Computed values

DFT-r2SCAN gives a (110) film of CdSnSb2 (about 14 Å thick) an electron affinity χ of 4.42 eV.
DFT-PBEsol predicts that a Sn-on-Al substitution (SnAl) in a sheet of AlCl3 (1 in 8) has an electron affinity χ of 5.55 eV.
HSE06+D3(BJ) gives a nanosheet of monoclinic Bi2Sb4Se3Te6 [Cm] (1 layer) (remark: doubtful) an electron affinity χ of 4.33 eV.
DFT-HSE06 gives the (001) surface of RhAsS [P213] (11.5 Å film) an electron affinity χ of 4.54 eV.
DFT-r2SCAN predicts that the (010) monoclinic Ag3Cd2BiO6 surface [C2/m] (5.1 Å film) has an electron affinity χ of 4.72 eV.
DFT-PBEsol gives the (11-20) surface of Mg2Cd2S3Te [P3m1] (10.5 Å film) an electron affinity χ of 3.83 eV.
r2SCAN+D3(BJ)-ATM gives the (001) monoclinic SrCuInS3 surface [P2_1/m] (8.1 Å film) an electron affinity χ of 4.07 eV.
DFT-PBEsol predicts that a (010)-oriented film of CaMgO2 (about 9 Å thick, with Cu for the outermost Mg) has an electron affinity χ of 3.79 eV.
DFT (LDA) predicts that the (001) surface of BeTlBr3 [C2/m] (10.8 Å film) has an electron affinity χ of 3.17 eV.
r2SCAN+rVV10 gives the (100) surface of Pb2FeTaO6 [I4/m] (5.6 Å film) (remark: not the ground state) an electron affinity χ of 2.88 eV.
DFT-PBEsol gives the (100) tetragonal Hg5SeTe4 surface [I-4] (5.1 Å film) an electron affinity χ of 3.67 eV.
vdW-DF-cx predicts that a nanosheet of orthorhombic C2N2H5Cl [Cmc2_1] (1 layer) (remark: doubtful) has an electron affinity χ of 2.54 eV.